Simulation summary

PET-MAD (a learned potential) run on Sb hopping along O-Si⁴⁺-O in amorphous SiO2, model C (around 60: Si-O-Si 131° and 129°) finished: ΔE of the hop = 0.0342 eV, migration barrier = 1.54 eV
PET-MAD (a learned potential) run on S hopping along Si⁰-Si¹⁺-O at a Si(110)/SiO2 interface, model D (entry 57: Si-Si 2.41 Å, Si-O-Si 152°) finished: ΔE of the hop = 2.60 eV, migration barrier = 3.24 eV
PET-MAD (a learned potential) run on Na hopping along Si²⁺-O-Si⁴⁺ at a Si(001)/SiO2 interface, model A (across 15: Si-O-Si 142°) with charge +1 finished: ΔE of the hop = 0.896 eV, migration barrier = 1.22 eV
PET-MAD (a learned potential) run on Si migration along Ge–O–Si²⁺ at the Si(001)/SiO2 interface under +8.0% strain (Ge substituting for another Si²⁺, model A, crossing 10, ∠Si–O–Si = 139°) finished: ΔE of the hop = 0.868 eV, migration barrier = 1.99 eV
HSE run on nitrogen diffusion via the Si⁰–Si²⁺–O pathway at the -2.0% strained SiO2/Si(001) interface (model B, entry 30, d(Si–Si) = 2.37 Å, ∠Si–O–Si = 143°) finished: ΔE of the hop = 4.41 eV, migration barrier = 5.04 eV
PET-MAD (a learned potential) run on Ge hopping along C(for Si⁰)-C(for Si¹⁺)-NH(for O) at a Si(110)/SiO2 interface, model A (entry 46: Si-Si 2.36 Å, Si-O-Si 146°) at +1.4% strain finished: ΔE of the hop = 1.24 eV, migration barrier = 1.67 eV
PET-MAD (a learned potential) run on C hopping along Si³⁺-O-Si⁴⁺ in amorphous SiO2 with an oxygen vacancy (across 2: Si-O-Si 117°) at +0.2% strain finished: ΔE of the hop = -0.062 eV, migration barrier = 1.50 eV
PET-MAD (a learned potential) run on B hop along Si(II)-N-Si(IV) (N on the O site, SiO2/Si(001) interface, model B, across site 30, θ(Si-O-Si) = 160°, strain ε = +7.0%) finished: ΔE of the hop = 0.0988 eV, migration barrier = 1.73 eV